According to PET-MAD-S 1.6 (machine-learned potential), HfZr$_2$Pd$_4$As$_4$ in Pm, no. 6 (+0.75% uniaxial strain along [001]) has a volume of 18.2 Å³ per atom.